Computed values

Crystal, Symmetry, System, Method, Remark, Result
Co3CuAu5In6, No. 8, dopants close together, MACE-MPA-0 (machine-learned potential), -, pair interaction energy (negative = attractive) 0.095 eV
WAs2, No. 12, "Ta dopant on a W site, dopant: Ta, 16.7%", DFT (PBEsol), -, DOS near EF (about ±0.4 eV) 0.412 states/eV per atom
ordered Sn0.25Ge0.75O2, No. 12, -, r²SCAN+D3(BJ)-ATM, -, calculated max. energy gap near EF 2.177 eV; calculated energy separation between the highest filled and lowest empty states 2.177 eV
BSi2P, No. 122, "Al dopant on a B site, substitution level 1/10", vdW-DF3-opt1, doubtful: it includes the strain energy of another functional's geometry, substitution energy 1.7 eV